Computed values

At the DFT-LDA level, C₃Hf₂Zr (space group P-3m1, no. 164) shows a calculated energy band gap of 0.00 eV. According to GGA-PBEsol, STO (space group P4mm, no. 99) has a calculated energy band gap of 1.86 eV. Experimentally, SrTiO3 (perovskite, Pm-3m) has a band gap of 3.3 eV. At the GGA-PBEsol level, Ga₃Ta₂ (space group P4/m, no. 83) shows a calculated energy band gap of 0.00 eV. At the PW91 level, B3 magnesium oxide (on the lattice of ZnO) shows a calculated energy band gap of 3.43 eV. Experiment gives unstrained MgO (rock-salt, Fm-3m) a band gap of 7.8 eV (approximate). At the HSE06@PBE level, MgSe₂Zn (space group R3m, no. 160) (+1.5% uniaxial strain along [11-20], other dimensions held) shows a calculated energy band gap of 2.54 eV. According to optB86b-vdW, a sheet of TaTe2 has a calculated energy band gap of 0.00 eV. According to GGA-PBEsol, a 2D form of germanium telluride (-1% biaxial strain in its plane) has a calculated energy band gap of 0.42 eV. According to PBE0, Al₂GaIn₅Se₈ (space group C2, no. 5) (on the lattice of In5Al2GaTe8) has a calculated energy band gap of 1.59 eV.